First-principles data

compound, space group, system, functional, remark, result
diamond cubic elemental silicon, #227, "substitutional Ca (CaSi), net charge +1 e, 1 unpaired e⁻, Ca relaxed away from the ideal site, free-carrier scattering not included", r2SCAN + T-matrix and Boltzmann transport, "this method missed its lab check on dopants that give free carriers; leaves out scattering by the defect's spin or reorientation; rough, as it's largely extrapolated to long waves; rough, as its spin state depends on the k-points; rough, as an atom is too loosely held to be harmonic; its structure depends on the supercell's size", phonon heat conductivity for 1 × 10²¹ defects per cubic centimeter at 300 K 12.3 W/(m K)
amorphous oxide with a metal composition of In:Ga:Zn = 1:1:4, -, "Zn atom (bonded to 5 O; 3.32 Å from the defect) at interstitial H (charge +1; as a hydroxyl; nearest metals Zn at 2.3 Å, Ga at 2.4 Å, Ga at 2.7 Å, Zn at 2.8 Å and Zn at 3.2 Å)", r²SCAN, such values missed their lab check; a learned potential made the glass; includes a lasting rearrangement of the glass, zinc-67 quadrupolar coupling C_Q -13.3 MHz; EFG tensor asymmetry 0.36
zincite (zinc monoxide), -, "substitutional Ga on the Zn site complexed with the Zn vacancy (GaZn–VZn), charge -1, atom: O with 1 Ga at 1.81 Å and 2 Zn at 1.92 to 1.93 Å, 1.8 Å from the defect", r2SCAN ΔSCF, such values missed their lab check, "EB(O 1s) − EB(O 1s, perfect crystal) -0.58 eV; initial-state contribution to the O 1s core-level shift relative to the perfect crystal -0.80 eV; core-hole screening component of the oxygen 1s XPS chemical shift vs. the defect-free crystal 0.22 eV"
rutile titanium(IV) oxide, #136, "substitutional F on the O site (FO), charge 0, spin 1/2, about Cs symmetry, nucleus: Ti with 6 O at 1.92 to 2.00 Å, 3.5 Å from the atom with the most spin", PBEsol on HSE06 geometries, -, spin density integrated over the atom's Voronoi cell 0.032 electrons
a-HfO₂ slab with 6.7 surface OH per nm², -, "reaction MoOF4 → MoOF3* + F*, 1.19 nm² supercell, gas pressure 10 Pa", transition-state theory on r2SCAN+rVV10, this method missed its lab check on sticking probabilities; a higher saddle may lie on the way; one patch of a glass that a learned potential made; other bonds change too, log10 of the reverse rate constant in s⁻¹ at 250 °C 5.7
the gas-phase reaction TiCl3(hmds) → TiCl3 + hmds, -, hmds: bis(trimethylsilyl)amido, PBE0-D3(BJ), -, initial-state Ti-N bond length for the ligand that is lost 1.827 Å; total bond order to the leaving ligand (Wiberg-Mayer analysis) 1.21; relaxed force constant of the bond that breaks 351 N/m; q_Bader(leaving ligand) in the reactant -0.34 e; De (frozen fragment geometries) 419 kJ mol⁻¹
reaction Ru(dmpd)2* + O* → Ru(dmpd)* + CH3C(CH2)CHC(CH2)(CH3)O* on Ru(10-15), -, "dmpd: 2,4-dimethylpentadienyl", harmonic transition-state theory on rev-vdW-DF2, "this method missed its lab check on barriers; a much lower path may exist; only an estimate, as no saddle converged", "log10 of the forward rate constant in s⁻¹ at 200 °C, per site at unit coverages -16.6; log10 of the forward rate constant in s⁻¹ at 300 °C, per site at unit coverages -11.1; log10 of the forward rate constant in s⁻¹ at 400 °C, per site at unit coverages -7.3; log10 of the reverse reaction rate per site in s⁻¹ at unit coverages and 300 °C -14.4"
single gas-phase pair of neutral Li and Ga atoms, -, "pair energy minus the sum of the isolated-atom energies, lowest state found", scalar-relativistic CCSD(T), not checked against measurements, V(r = 0.7 Å) 75.96 eV; V(r = 0.8 Å) 46.76 eV; V(r = 0.9 Å) 29.98 eV; V(r = 1 Å) 20.00 eV; V(r = 1.1 Å) 13.77 eV; V(r = 1.2 Å) 9.670 eV
a-Hf₂Si₂O₅N₂, -, "reaction Hf-N + H2O → Hf-OH + H-N of one molecule with one Hf-N bond, at a typical bond of length 2.12 Å, where the Hf under attack has 3 O and 2 N neighbors and the departing N has 1 Si and 2 Hf, at 99° and 135° to the bond", PBE0-D3(BJ) on r2SCAN+rVV10 geometries, "barely checked against measurements; a learned potential made the glass; probably about 0.2 eV too low, to judge by coupled cluster on molecules; the search is unsure in glasses with a metal; the attacked bond doesn't fully break", barrier height ΔE‡ relative to the infinitely separated molecule and glass 0.75 eV; activation energy relative to the molecule's lowest-energy state next to the bond 0.47 eV
a-SiO₂ with 4.1 surface OH sites per nm², -, "band of the bend of OH bonded to Si (mixed with the Si-O stretch of OH bonded to Si; the 3rd highest in wavenumber of 3 such; 2 modes per cell) at the reacting site before the step O-H* + SiH3(NiPr2) → O-SiH3* + HNiPr2, 1.5 nm² per periodic cell", rev-vdW-DF2, "such values missed their lab check in r2SCAN+rVV10; one small patch, and a learned potential made the glass; less sure, as it couples to atoms that were held", intensity-weighted ⟨ν̃_harm⟩ 847 cm⁻¹
an SnS-type monolayer of SnS, -, "at -2% strain along the armchair axis with the other axis held, relaxed from a polar start", r2SCAN+rVV10, not checked against measurements, minimum Sn–S distance for 5-fold coordinated Sn 2.57 Å; largest Sn–S interatomic distance for Sn with 5 neighbours 3.22 Å
Mo(NH₂)F₅(ad) → Mo(HF)(NH)F₄(ad) step on the Mo/N termination of β-Mo₂N(001), -, -, RPBE//rev-vdW-DF2, "only an estimate, as no saddle converged; further bonds break past the saddle; the top lies below the separated reactants or products", Ea from the adsorbed reactant 0.85 eV
calcium difluoride, #225, "substitutional O on the F site complexed with the F vacancy (OF–VF), net charge 0 e", r²SCAN, -, Bader charge of one F atom 4.2 Å from the defect center -0.85 e; ⟨q_Bader⟩ over 2 F atoms at 5.6 Å from the defect centre -0.84 e
single gas-phase pair of neutral Cu and Y atoms, -, "head-on impact, CM-frame energies, lowest electronic state obtained", scalar-relativistic ωB97M-V, not checked against measurements, turning-point distance for a collision energy of 1 eV 1.928 Å; turning-point distance for a collision energy of 3 eV 1.778 Å; turning-point distance for a collision energy of 10 eV 1.531 Å; turning-point distance for a collision energy of 30 eV 1.290 Å; turning-point distance for a collision energy of 100 eV 1.028 Å; turning-point distance for a collision energy of 300 eV 0.807 Å
hydroxylated monoclinic ZrO₂ (1̄11) surface with a bridging OH density of 4.5 nm⁻², -, "reaction O-H* + MoO2Cl2 → O-MoO2Cl* + HCl at a full inhibitor layer of butylphosphonic acid (bound by BuPO3H2 + OH* → PC4H10O3* + H2O; 4.5 per nm²), 1.33 nm² supercell, gas pressure 10 Pa", transition-state theory on ωB97M-V//r2SCAN+rVV10, "not checked against measurements; from a constrained structure, not a true saddle; the final products' energy is unknown; the reference layer relaxed to a lower form; with estimated vibrations", "log10 of net reaction events per site per second at 250 °C, disregarding competing reactions -31.5; log10 of net reaction events per site per second at 400 °C, disregarding competing reactions -24.8; log10 of net reaction events per site per second at 550 °C, disregarding competing reactions -20.6"
gas-phase reaction WCl4(OH)2 → WCl4(OH) + OH, -, -, a collision-limit estimate on r2SCAN-D4//PBE0-D3(BJ), not checked against measurements, log₁₀ of the upper-bound high-pressure-limit rate coefficient in s⁻¹ at 200 °C -15.4; log₁₀ of the upper-bound high-pressure-limit rate coefficient in s⁻¹ at 300 °C -9.5; log₁₀ of the upper-bound high-pressure-limit rate coefficient in s⁻¹ at 400 °C -5.3
"bare WC(0001), ending in W", -, "reaction SiMe3(NMe2) → C5H14NSi* + H* (by C-H scission; SiMe3(NMe2) = (dimethylamino)trimethylsilane), 0.88 nm² cell", r2SCAN+rVV10, this method missed its lab check on barriers, ΔE‡ relative to the separated reactants -0.98 eV
electron-impact dissociative attachment of SiH₂FBr gas forming SiH₂Br and F⁻, -, -, PBE0-D3(BJ)//ωB97X-D3(BJ), not checked against measurements, thermochemical threshold at 0 K 3.03 eV
low-density amorphous structure of InGaZnO₄ at 4.75 grams per cubic centimetre, -, "Zn atom (neighbours O at 1.86, 1.88 and 1.91 Å; nearest metal Ga at 3.06 Å; 4.64 Å from the defect) at an O vacancy holding two H (charge +1; as H2; the missing O was bonded to 1 Ga and 2 Zn; nearest metals Ga at 1.8 Å, Zn at 2.6 Å, Zn at 2.8 Å, In at 3.1 Å and Ga at 3.7 Å)", LAK on r2SCAN geometries, not checked against measurements; a learned potential made the glass; the structure isn't a minimum in HSE06; the isotropic part lacks core polarization; this form is never the stable one in HSE06, isotropic value of the ⁶⁷Zn hyperfine A tensor 18.3 MHz; zinc-67 principal hyperfine parameter A of smallest magnitude 17.4 MHz; intermediate-magnitude principal value of the ⁶⁷Zn hyperfine tensor 18.1 MHz; principal value of A(⁶⁷Zn) with the largest magnitude 19.5 MHz
[Ga(H₂O)₆]³⁺(aq) + C₃H₃N₂⁻(aq) ⇌ [Ga(C₃H₄N₂)(OH)(H₂O)₄]²⁺(aq) + H₂O, -, "ligand, in any protonation state: pyrazole", ωB97M-V/SMD//B3LYP-D4 with 12 explicit outer waters plus a DLPNO-CCSD(T) correction found without them, the same calculation in ωB97M-V/SMD missed its lab check; the method's mean absolute error on like measurements is 2.3 log units, base-10 logarithm of the binding constant K at 25 °C 14.1
reaction Ir(EtCp)(chd)* → Ir(EtCp)* + chd* on Ir(211), -, "chd: 1,3-cyclohexadiene", rev-vdW-DF2, this method missed its lab check; no saddle was found on the path, "energy of the highest point on the proposed path relative to the adsorbed reactant 0.78 eV; highest energy on the proposed pathway, relative to the vapor-phase reactant -4.19 eV"
aqueous [Fe(C2HO4)(H2O)5]²⁺, -, "octahedral, sextet, ligand bound by 1 carboxyl O, protonated at carboxyl O; ligand, in any protonation state: oxalate", ωB97M-V/SMD//B3LYP-D4 with no outer waters, -, Wiberg bond index between Fe and the carboxyl O of the ligand 0.45; lowest Wiberg index between iron and an aqua ligand 0.22; maximum Fe–OH₂ Wiberg bond index 0.27
4H-carborundum, #186, "substitutional As on the Si site complexed with the C vacancy (AsSi–VC), 4H polytype, charge 0, spin 1/2, on the hexagonal site of Si and the quasi-cubic site of C, about Cs symmetry, nucleus: Si with 3 C at 1.87 to 1.98 Å, 3.04 Å from the atom with the most spin, mean of 2 alike", r2SCAN on HSE06 geometries, -, spin density integrated over the atom's Voronoi cell 0.073 electrons
gaseous RuBr, -, -, ωB97M-V//PBE0-D3(BJ), spin-orbit coupling is treated only roughly, E(BS doublet) − E(quartet) 63.0 kJ mol⁻¹
Σ7 (312) twin boundary in B20 CoSi, -, -, r²SCAN, not checked against measurements; r2SCAN probably overstates its magnetism, ideal work of separation referenced to relaxed pristine surfaces 3.46 J/m2
Ga-As hydrolysis step in acidic wet etching of GaAs (modeled by the Ga(OH)₂(H₂O)-AsH₂ cluster) with aqueous H₃O⁺, -, "microsolvated by 2 additional H2O, c(etchant) = 1 mol/L, bond hydrolysis", ωB97M-V/C-PCM//B3LYP-D4, "this method missed its lab check; the change with temperature is unreliable; the metal has fewer neighbors than in many solids, so may react far more easily than its film; the metal may hold too few waters; ωB97M-V's barriers on metals are below measured ones", "log10 k (Eyring, per bond, k in s⁻¹, 80 °C, 1 M etchant) -0.1; log10 k (Eyring, per bond, k in s⁻¹, 160 °C, 1 M etchant) 2.3"
gaseous NCl2, -, name: nitrogen dichloride, ωB97M-V without VV10//ωB97X-D3(BJ), not checked against measurements, mean static electronic polarisability 6.10 Å³
CHCHCHC adsorbed on C49 TiSi₂(021) with Si termination (a < c < b setting), -, -, optB88-vdW//rev-vdW-DF2, the same calculation in rev-vdW-DF2 missed its lab check, formation energy w.r.t. CH₄(g) + H₂(g) 4.35 eV
Ta(NH)Cl* + H* → Ta(NH)* + HCl* on the N-terminated ε-TaN(101̄1) surface, -, -, harmonic transition-state theory on RPBE//rev-vdW-DF2, "freeing the products takes more than this barrier; probably too high; only an estimate, as no saddle converged; a reactant or product has no intact minimum", "log10 of the forward rate constant in s⁻¹ at 200 °C, per site at unit coverages -21.4; log10 of the forward rate constant in s⁻¹ at 300 °C, per site at unit coverages -15.2; log10 of the forward rate constant in s⁻¹ at 400 °C, per site at unit coverages -10.9"
GaAl₇N₈, #8, "substitutional La on the Al site (LaAl), ordered alloy, Wyckoff position 2a, coordinated by 4 N at an average distance of 1.90 Å", DD-RSH-CAM, less sure for a partly filled d or f shell, (2+/1+) thermodynamic transition level above the valence band edge 0.32 eV; (2+/1+) thermodynamic transition level below the conduction band edge 5.67 eV; (1+/0) thermodynamic transition level above the valence band edge 1.19 eV; (1+/0) thermodynamic transition level below the conduction band edge 4.79 eV
cassiterite (tin(IV) oxide), -, "substitutional Al on the Sn site (AlSn), charge 0, spin 1/2, about C2v symmetry, nucleus: Sn with 6 O at 2.06 to 2.09 Å, 4.86 Å from the atom with the most spin, mean of 4 alike", HSE06, the isotropic part lacks core polarization, A(¹¹⁹Sn) principal value (smallest in magnitude) 10.2 MHz; principal ¹¹⁹Sn hyperfine coupling constant of intermediate magnitude 12.0 MHz; largest-magnitude ¹¹⁹Sn A-tensor principal component 12.0 MHz
one Re atom on free-standing monolayer 1H-MoS2 with O in place of one S of the upper face, -, -, RPBE on r2SCAN+rVV10 geometries, the same calculation in r2SCAN+rVV10 missed its lab check, ΔE_min (ref. adatom on pristine sheet) -1.53 eV; energy change from an adatom on the pristine sheet to the transition state for crossing the sheet 1.74 eV